DFT results

According to r2SCAN, cubic CaF2 (Fm-3m) (fluorite, sheared on the (001) plane in the [100] direction, all other stresses relaxed to zero) (remark: past the first instability in r2SCAN) has a distance between the Ca-F neighbours that the load stretches most (at 45.5% shear strain) of 2.783 Å and a distance between the Ca-F neighbours that the load stretches most (at 49% shear strain) of 2.830 Å.